{"formula": "alpha-Al2O3", "sg": "R-3c", "case": "As on Al's site, charge -3, spin 1/2, about C1 symmetry", "xc": "DD-PBE0 on HSE06 geometries", "remark": "this charge is never the stable one", "net spin on all the Al atoms [electrons]": 0.08, "net spin on all the As atoms [electrons]": 0.54, "net spin on all the O atoms [electrons]": 0.39}
{"formula": "wurtzite AlN", "sg": "P63mc", "case": "Mg on Al's site, charge 0, spin 1/2, about C3v symmetry", "xc": "HSE06 hybrid DFT", "net spin on all the Al atoms [electrons]": -0.01, "net spin on all the Mg atoms [electrons]": 0.02, "net spin on all the N atoms [electrons]": 0.99}
{"formula": "Si-I", "case": "substitutional Al dopant neighboring a substitutional Au dopant, charge state +1, total spin 1/2, point group approx. Cs", "xc": "DD-PBE0 on HSE06 geometries", "net spin on all the Al atoms [electrons]": 0.02, "net spin on all the Au atoms [electrons]": 0.13, "net spin on all the Si atoms [electrons]": 0.85}
{"formula": "rutile SnO2", "sg": "P42/mnm, no. 136", "case": "substitutional Al impurity at the Sn site, +1 charge state, S = 1, near-C1 symmetry", "xc": "PBEsol on HSE06 geometries", "remark": "not a gapped ground state in this method", "net spin on all the Al atoms [electrons]": -0.01, "net spin on all the O atoms [electrons]": 2.06, "net spin on all the Sn atoms [electrons]": -0.05}
{"formula": "B4 ZnO", "case": "substitutional Al impurity at the Zn site neighboring a missing Zn atom, q = 0, S = 1/2, approximately C1 symmetry", "xc": "PBEsol on HSE06 geometries", "net spin on all the Al atoms [electrons]": 0.00, "net spin on all the O atoms [electrons]": 0.87, "net spin on all the Zn atoms [electrons]": 0.13}
{"formula": "HfO2", "sg": "Pca21", "case": "Al on Hf's site, charge 0, spin 1/2, about C1 symmetry", "xc": "r2SCAN on HSE06 geometries", "remark": "a lower, rearranged state exists; the electron may be partly the host's own", "net spin on all the Al atoms [electrons]": -0.01, "net spin on all the Hf atoms [electrons]": -0.02, "net spin on all the O atoms [electrons]": 1.03}
{"formula": "InGaZnO4", "sg": "P2/m, no. 10", "case": "substitutional Al impurity at the Zn site neighboring a missing In atom, Ga/Zn row ordering, q = -1, S = 1/2, In site with 6 O neighbors at 2.19 Å on average, near-Cs symmetry", "xc": "r2SCAN on HSE06 geometries", "net spin on all the Al atoms [electrons]": 0.00, "net spin on all the Ga atoms [electrons]": 0.00, "net spin on all the In atoms [electrons]": -0.01, "net spin on all the O atoms [electrons]": 0.99, "net spin on all the Zn atoms [electrons]": 0.03}